transition-state theory on ωB97M-V//r2SCAN+rVV10 run on unpassivated a-HfO2 slab without adsorbates, methoxo(methyl)bis(methylcyclopentadienyl)hafnium adsorbed, 1.19 nm² periodic slab model (remark: not checked against measurements; crowded by its periodic images; one patch of a glass that a learned potential made; the adsorbed molecule has a nearly broken bond) finished: Arrhenius activation energy of molecular desorption at 250 °C = 2.99 eV, log10[k_des,mol (s⁻¹)] at 150 °C = -15.3, log10[k_des,mol (s⁻¹)] at 250 °C = -8.5, log10[k_des,mol (s⁻¹)] at 350 °C = -3.8, log10[k_des,mol (s⁻¹)] at 450 °C = -0.5
r2SCAN+rVV10 run on clean (100) surface of TiN, reaction AlHMe2 → C2H6Al* + H* (by C-H scission, on the surface's metal atoms; AlHMe2 = hydridodimethylaluminium) at a full inhibitor layer of aniline (bound by aniline → C6H6N* + ½ H2; 4.5 per nm²), 1.78 nm² periodic slab model (remark: an unconfirmed saddle) finished: q_Bader of the reacting C atom at the transition state = -1.11 e, q_Bader of the reacting H atom at the transition state = -0.22 e